Mo3 S7 Se1 W1 in P3m1, No. 156, Re replacing Mo (site 3 of 3), Re doping level: 16.7%; PBE+D3(BJ) (remark: doubtful); net spin magnetic moment per cell: 0.438 Bohr magnetons; maximum site-projected spin moment: 0.395 Bohr magnetons
TiZr, (100) film, about 8 Å thick ({11-20} on the underlying hexagonal axes), with Ga for the outermost Ti; DFT (PBEsol); magnetization M: 0.11 μB/atom
stannite Cu2CdSnS4 in I-42m, neutral Cu vacancy, 32-atom cell, from the pure elements; TPSS (remark: doubtful: it includes the strain energy of another functional's geometry); energy of formation: 0.35 eV
As1 Mn1 Pt1(110) slab in F-43m, No. 216, 6.3 Å thick film; MACE-MPA-0 (machine-learned potential); surface energy: 1.00 J m-2
Co1 Pt1 Si2 Ti2(010) slab in P21/m, No. 11, 7.4 Å thick film; DFT (PBE) (remark: doubtful: it includes the strain energy of another functional's geometry); surface energy: 2.56 J m-2
Ba1 P1 Se3(010) slab in P21/c, No. 14, 12.2 Å thick film; PBE+D3 (remark: doubtful: it includes the strain energy of another functional's geometry); surface energy: 0.54 J m-2
ordered W0.5Mo0.5, (100)-oriented slab, approximately 8 Å thick, with Ta on the outermost Mo sites; DFT (PBE); ⟨dNN⟩: 2.673 angstrom; thickness t measured between outermost atomic centres: 6.382 angstrom; distance from a substituent to the closest unsubstituted atom of the slab: 2.744 angstrom
In4Se3S in Cm, sheet, 2 layers; HSE06@PBE (remark: doubtful); electron affinity: 4.33 eV
ordered PdGe0.5Si0.5(010) slab in Pmc21, No. 26, 6.3 Å thick film; optB86b-vdW (remark: doubtful: it includes the strain energy of another functional's geometry); surface energy: 1.70 J m-2
antifluorite Mg2Ge in Fm-3m; r2SCAN meta-GGA; length of lattice vector a: 6.354 angstrom [measured: a = 6.39 Å]
S3 Ta1 Te1 W1 in P3m1, No. 156, Cr replacing W, 1 in every 4 substituted; DFT (PBE) (remark: doubtful); average DOS within approximately ±0.4 eV of the Fermi level: 0.386 states/eV per atom
smithsonite (ZnCO3) in R-3c, neutral C interstitial, 40-atom cell, from the pure elements; DFT-LDA (remark: doubtful: it includes the strain energy of another functional's geometry); energy of formation: 4.57 eV